First-principles data

Formula  Space group  Method  Remark  Mixing enthalpy with respect to F-43m BP and F-43m AlP [meV/atom]
AlBP2  P-4m2  GGA-PBEsol  doubtful: the cell and its end members may not have kept one structure  260.4